First-principles data

| Compound | Symmetry | System | Functional | Remark | Result |
|---|---|---|---|---|---|
| rhombohedral CoRh<sub>3</sub>As<sub>4</sub>S<sub>4</sub> | R3 | - | LC-ωPBE | - | calculated smallest direct gap 6.630 eV |
| tetragonal FePt<sub>2</sub> | I4<sub>1</sub>/amd | - | DFT-PBEsol | not the ground state | formation energy -0.16 eV per atom |
| orthorhombic MnPtCo<sub>3</sub>Ni<sub>3</sub> | Amm2 | constrained to the MnFeCo<sub>3</sub>Ni<sub>3</sub> lattice | DFT-PBEsol | - | density of states within about 0.2 eV of the Fermi level 1.340 states/eV per atom; spin polarisation near the Fermi level -17.79 %; largest spin moment on one atom 2.670 μB |
| Ge5Si10C | P3m1 | +2% biaxial strain in the (0001) plane | DFT-PBEsol | - | calculated band gap 0.00 eV |
| orthorhombic TaMnNi<sub>5</sub>Rh | Pmmm | uniaxial strain ∥ [010]: -1.6% | DFT-r2SCAN | - | density of states within about 0.2 eV of the Fermi level 0.648 states/eV per atom; spin polarisation near the Fermi level -37.99 %; largest spin moment on one atom 3.802 μB; energy relative to the unstrained cell 2.891 meV/atom; uniaxial stress, positive in tension -4.942 GPa |
| orthorhombic Mn<sub>3</sub>Al<sub>5</sub> | Cmmm | +1.5% biaxial strain parallel to (001), zero out-of-plane strain | DFT-PBEsol | - | magnetic moment 0.00 μB per atom |
| hexagonal Co<sub>4</sub>NiCu | P-6 | - | DFT (LDA) | - | formation energy 0.07 eV per atom |
| monoclinic Ca<sub>5</sub>Pt<sub>4</sub> | C2/m | +2.25% (001) biaxial strain | DFT-r2SCAN | - | longest distance from Ca to its first shell of neighbours 3.274 Å; strain normal to the (001) plane -2.530 % |